Formula  System  Method  Remark  Result
clean Cu(111) surface  reaction SiMe2(nOct)(NMe2) → C12H28NSi* + H* (by C-H scission; SiMe2(nOct)(NMe2) = (dimethylamino)dimethyl(octyl)silane), slab cell with a surface area of 1.48 nm²  r2SCAN+rVV10  crowded by its periodic images  dTS(C–H) of the bond cleaved in the reaction 1.68 Å; lower bound on the imaginary frequency of the transition state 1002 1/cm; zero-point correction to the activation energy measured from the separated reactants -0.20 eV
clean W(110) surface  reaction SiMe3(NEt2) → C7H18NSi* + H* (by C-H scission; SiMe3(NEt2) = (diethylamino)trimethylsilane), slab cell with a surface area of 1.13 nm²  r2SCAN+rVV10  -  dTS(C–H) of the bond cleaved in the reaction 1.37 Å; lower bound on the imaginary frequency of the transition state 895 1/cm; zero-point correction to the activation energy measured from the separated reactants -0.16 eV
clean Mo(110) surface  reaction AlEt3 → C6H14Al* + H* (by C-H scission; AlEt3 = triethylaluminium), slab cell with a surface area of 1.12 nm²  r2SCAN+rVV10  -  dTS(C–H) of the bond cleaved in the reaction 1.66 Å; lower bound on the imaginary frequency of the transition state 783 1/cm